DFT results

Crystal & Symmetry & Method & Remark & Total magnetic moment per atom [μB per atom] & experimental value \\
\hline
K$_{2}$SnBr$_{6}$ & Pc & GGA-PBEsol & - & 0.00 & - \\
KPd3 & Pm-3m & r2SCAN meta-GGA & - & 0.20 & - \\
MgCrP & Pnma & r2SCAN meta-GGA & - & 0.00 & - \\
ScHfBr$_{4}$F$_{2}$ & Cmmm & r²SCAN+rVV10 & - & 0.00 & - \\
CaEuAs2 & P-6m2 & r2SCAN meta-GGA & - & 1.69 & - \\
Ce$_{3}$Ga$_{2}$ & P4$_{2}$/mnm & GGA-PBE & - & 0.47 & - \\
CsNaRe$_{2}$O$_{8}$ & P$\bar{3}$m1 & r2SCAN meta-GGA & - & 0.00 & - \\
TmRh6As4 & P-6m2 & r2SCAN meta-GGA & 4f moments left out & 0.00 & - \\
MnBO3 & R-3 & r²SCAN+U & - & 0.80 & - \\
KSc(SO$_{4}$)$_{2}$ & C2/m & PBE0 & - & 0.00 & - \\
Mg$_{2}$Ta$_{2}$Ru$_{3}$Pt & Pn$\bar{3}$m & GGA-PBE & - & 0.00 & - \\
YRh$_{3}$In$_{2}$ & P$\bar{3}$m1 & r2SCAN meta-GGA & - & 0.00 & - \\
YPdPb & P$\bar{6}$2m & r2SCAN meta-GGA & - & 0.00 & - \\
TiNiP & Pnma & r2SCAN meta-GGA & - & 0.00 & - \\
LuSBr & R$\bar{3}$m & r²SCANh & - & 0.00 & - \\
Heusler Co2HfSn & Fm-3m & r2SCAN meta-GGA & - & 0.50 & saturation moment per atom 0.393 μB (Heusler) \\
BaCO$_{3}$ & P2$_{1}$3 & GGA-PBE & - & 0.00 & - \\
monoclinic ScOF & P21/c & HSE06 hybrid DFT & - & 0.00 & - \\
Mn3Rh4Bi & R-3m & GGA-PBE & - & 1.74 & - \\
Sr3Rh2O7 & I4/mmm & r2SCAN meta-GGA & the magnetic order is undecided & 0.18 & - \\
ThOSe & P213 & GGA-PBE & - & 0.00 & - \\
padmaite (BiPdSe) & - & r2SCAN meta-GGA & - & 0.00 & - \\
Sr2LuNbO6 & P21/c & r2SCAN meta-GGA & - & 0.00 & - \\
NaVO3 & Cmcm & r²SCAN+U & - & 0.00 & - \\
ZrPdSb & Pnma & r2SCAN meta-GGA & - & 0.00 & - \\
Sr$_{2}$PbSbO$_{6}$ & P2$_{1}$/c & r2SCAN meta-GGA & - & 0.00 & - \\
RaFe$_{2}$S$_{4}$ & I422 & r2SCAN meta-GGA & - & 0.00 & - \\
EuPtBi & P6$_{3}$/mmc & r2SCAN meta-GGA & - & 2.16 & - \\
HfTaSi & P$\bar{6}$2m & r2SCAN meta-GGA & - & 0.00 & - \\
LiCaSbO$_{4}$ & P2/c & r2SCAN meta-GGA & - & 0.00 & - \\
BaPbLaFeO$_{6}$ & P2$_{1}$ & r²SCAN+U & - & 0.00 & - \\
CuS$_{2}$ & P$\bar{3}$ & r2SCAN meta-GGA & - & 0.00 & - \\